First-principles data

Task: estimate the a mean-field microkinetic model on RPBE//rev-vdW-DF2 (worse than guessing on published processes) result for Ru thermal ALD process RuCl4/NH3/H2 on Ru(0001) (doses: 10 Pa for 2 s then 100 Pa for 10 s then 100 Pa for 10 s, with 5 s purges) (remark: this model missed its lab check; self-limited growth).
Answer: net Ru atom uptake per ALD cycle at 200 °C 0.20 atoms/nm², net Ru atom uptake per ALD cycle at 300 °C 0.79 atoms/nm² and net Ru atom uptake per ALD cycle at 400 °C 1.8 atoms/nm²

Task: estimate the a mean-field microkinetic model on RPBE//rev-vdW-DF2 (worse than guessing on published processes) result for thermal ALD of RuSi on Ru/Si-terminated CsCl-type RuSi(110) from Ru(chd)(CO)3, then Si2H6 (doses: 10 Pa for 2 s then 100 Pa for 10 s, with 5 s purges, chd: 1,3-cyclohexadiene) (remark: this model missed its lab check; growth from the precursor alone may be false; the model has no sink for the precursor's carbon, so any that stays limits growth; no growth of RuSi; that may be false, as this functional puts deposition too far uphill).
Answer: net Ru atom uptake per ALD cycle at 100 °C 0.00 atoms/nm², net Si atom uptake per ALD cycle at 100 °C 0.00 atoms/nm², net Ru atom uptake per ALD cycle at 200 °C 0.00 atoms/nm², net Si atom uptake per ALD cycle at 200 °C 0.00 atoms/nm², net Ru atom uptake per ALD cycle at 300 °C 0.00 atoms/nm² and net Si atom uptake per ALD cycle at 300 °C 0.00 atoms/nm²